Task: estimate the r2SCAN on HSE06 geometries result for Ge on Al's site next to O on N's site in wurtzite AlN (space group P63mc) (charge +1, spin 1/2, about Cs symmetry, nucleus: Al with 4 N at 1.87 to 1.90 Å, 3.09 Å from the atom with the most spin, mean of 2 alike) (remark: this charge is never the stable one; the isotropic part lacks core polarization).
Answer: a_iso(²⁷Al) 21.9 MHz and ²⁷Al anisotropic hyperfine constant b (A∥ = a + 2b) 1.61 MHz